Simulation summary

| Compound | Space group | System | Theory | Area fraction of {001} facets in the Wulff shape [%] |
|---|---|---|---|---|
| YZnSn$_2$ | P4/nmm | face: (0 0 1) | r2SCAN+rVV10 | 1 |
| Cu3SiSe4 | I-42m | - | r2SCAN+rVV10 | 8.8 |